Computed values

At the DD-PBE0 on HSE06 geometries level, a silicon substitutional on hafnium (SiHf) in monoclinic ordered Hf₀.₅Zr₀.₅O₂ (#7) (polar orthorhombic phase, Hf and Zr in alternate (001) planes, charge +1, spin 1/2, about C1 symmetry, nucleus: Si with 4 O at 1.62 to 1.70 Å and 1 Zr at 2.94 Å, part of the defect, 3.3 Å from the atom with the most spin) shows a net spin on the atom (in its Voronoi cell) of -0.001 electrons.
According to r²SCAN+rVV10, the reaction P-O + H2 → P-H + H-O of one molecule with one P-O bond in amorphous Si₂₈B₆P₄O₇₅ (BPSG, 3 B : 2 P : 14 Si) (at one 1.56 Å bond picked for a low transition state, with the attacked P bonded to 4 O, and the leaving O to 1 P and 1 Si at an angle of 152° to the bond) (remark: this method missed its lab check on reaction energies; the glass is a bond-switching model; other bonds change too) has a reaction energy (from the free gas and the empty glass, negative if favourable) of 0.50 eV.
According to RPBE on r²SCAN+rVV10 geometries, a short-circuited metal-insulator-metal stack of hexagonal wurtzite AlN(0001) with SrO-terminated SrNbO₃(001) on both sides (8 cation planes thick, cubic perovskite SrNbO3 strained to fit the film, abrupt single-domain model) (remark: not checked against measurements; the electrode is strained by up to 5.7%; an electrode reconstructed; sensitive to spin) has an out-of-plane electric field in the film (negative if it opposes the polarization) of -16.8 MV/cm.
According to HSE06, titanium in an interstitial position (Tiᵢ) in CuAu-I ordered In₀.₅Ga₀.₅As (#115) (an ordered alloy, in the lowest form on its migration path) (remark: a rival form or path lies close; not checked against measurements) has a lowest principal value of the elastic dipole (positive if it expands the crystal) (charge +2, Fermi level at the valence band top) of 2.3 eV, a middle principal value of the elastic dipole (positive if it expands the crystal) (charge +2, Fermi level at the valence band top) of 7.1 eV and a highest principal value of the elastic dipole (positive if it expands the crystal) (charge +2, Fermi level at the valence band top) of 8.6 eV.